According to a mean-field microkinetic model on RPBE//rev-vdW-DF2 (worse than guessing on published processes), Ru thermal ALD process [RuCl2(CO)3]2/O3 on Ru(0001) (doses: 10 Pa for 2 s then 100 Pa for 10 s, with 5 s purges) (remark: this model missed its lab check; the model has no sink for the precursor's carbon, so any that stays limits growth; etching; that may be false, as this functional puts deposition too far uphill; etching may be this functional's error) has a net Ru GPC at 400 °C of -0.99 atoms/nm².